Computed values

Formula; System; Method; Remark; Mixing energy relative to isostructural MoS₂ and TaS₂ sheets [meV per atom]
MoTa₃S₈; 2D form; MACE-MPA-0 (machine-learned potential); doubtful: the cell and its end members may not have kept one structure; -4.219